Calculated properties

HSE06 with spin-orbit coupling run on Hg7Te6I2 (Imm2) finished: CBM Rashba splitting coefficient calculated with HSE06 = 0.26 eV Å, uniaxial spin fraction at the CB edge (HSE06) = 75 %, overall proportion of CBM spin polarization along one axis from HSE06 = 75 %, ΔE_valley (VBM, HSE06) = 0.000 meV, Eg^dir − Eg (HSE06+SOC) = 0.00 eV
HSE06 with spin-orbit coupling run on HgInTe2Br (#31) finished: CBM Rashba splitting coefficient calculated with HSE06 = 0.76 eV Å, uniaxial spin fraction at the CB edge (HSE06) = 83 %, overall proportion of CBM spin polarization along one axis from HSE06 = 83 %, ΔE_valley (VBM, HSE06) = 0.000 meV, Eg^dir − Eg (HSE06+SOC) = 0.01 eV
HSE06 with spin-orbit coupling run on Cs2CaGeI6 (Amm2) finished: CBM Rashba splitting coefficient calculated with HSE06 = 0.46 eV Å, uniaxial spin fraction at the CB edge (HSE06) = 100 %, overall proportion of CBM spin polarization along one axis from HSE06 = 100 %, ΔE_valley (VBM, HSE06) = 0.000 meV, Eg^dir − Eg (HSE06+SOC) = 0.03 eV
HSE06 with spin-orbit coupling run on TlBiP2S6 (#4) finished: CBM Rashba splitting coefficient calculated with HSE06 = 1.37 eV Å, uniaxial spin fraction at the CB edge (HSE06) = 100 %, overall proportion of CBM spin polarization along one axis from HSE06 = 97 %, ΔE_valley (VBM, HSE06) = 0.000 meV, Eg^dir − Eg (HSE06+SOC) = 0.10 eV
HSE06 with spin-orbit coupling run on TlSnTeCl (#160) finished: CBM Rashba splitting coefficient calculated with HSE06 = 0.28 eV Å, uniaxial spin fraction at the CB edge (HSE06) = 96 %, overall proportion of CBM spin polarization along one axis from HSE06 = 96 %, ΔE_valley (VBM, HSE06) = 0.000 meV, Eg^dir − Eg (HSE06+SOC) = 0.16 eV
HSE06 with spin-orbit coupling run on InTeI (#36) finished: CBM Rashba splitting coefficient calculated with HSE06 = 0.42 eV Å, uniaxial spin fraction at the CB edge (HSE06) = 67 %, overall proportion of CBM spin polarization along one axis from HSE06 = 65 %, ΔE_valley (VBM, HSE06) = 0.000 meV, Eg^dir − Eg (HSE06+SOC) = 0.01 eV